First-principles data

Within DFT-r2SCAN, Pt$_5$Mo [P4/mmm] (cell parameters taken from CrPt$_5$) is found to have a calculated band-gap energy of 0.0 eV. ordered Sr$_{0.25}$Ca$_{1.75}$Ni [P1] (biaxially strained by +3% in the (100) plane) was studied in HSE12s, where its calculated band-gap energy equals 0.0 eV. Within DFT-HSE06, MnVLaP$_2$ [I$\bar{4}$m2] (remark: doubtful) is found to have a calculated band-gap energy of 0.0 eV. Within revM06, ordered Zr$_{0.75}$Ti$_{0.25}$O$_2$ [I$\bar{4}$2m] is found to have a calculated band-gap energy of 7.4 eV. Within DFT-HSE06, AlIn$_2$As$_2$Sb [P$\bar{3}$m1] (biaxially strained by -0.5% in the (0001) plane) is found to have a calculated band-gap energy of 0.0 eV. Within DFT-HSE06, FeIrLaB$_2$ [I$\bar{4}$m2] (cell parameters taken from ScIrFeB$_2$) is found to have a calculated band-gap energy of 0.0 eV. AgHg$_2$RhMg$_4$ [R$\bar{3}$m] was studied in DFT-HSE06, where its calculated band-gap energy equals 0.0 eV. Within DFT-HSE06, CsSe$_3$ [P$\bar{1}$] ([001] axis strained uniaxially by +2.4%) is found to have a calculated band-gap energy of 1.8 eV. Within PBEsol+SOC, Pt$_5$Gd$_2$Si$_2$ [P4/mmm] is found to have a calculated band-gap energy of 0.0 eV. Within DFT-PBEsol, CaLi$_2$AsP [I4mm] (cell parameters taken from Li$_2$BaAsP) is found to have a calculated band-gap energy of 0.0 eV. GaAs$_5$Se$_6$Te$_3$ [P3m1] (biaxially strained by +3% in the (0001) plane) was studied in B3LYP, where its calculated band-gap energy equals 1.0 eV. Within DFT-HSE06, NbRbS$_3$ [Amm2] is found to have a calculated band-gap energy of 0.7 eV.